Computed values

CsTaMoO6 (space group #46) was studied in r2SCAN with independent particles and G0W0's gap, where its high-frequency dielectric constant ε_∞ in the independent-particle approximation equals 4.44, its V-number equals 20.0, its variation of the optical absorption onset with polarisation equals 0.03 eV and its abs. coeff. (285 nm) equals 0.00 per μm.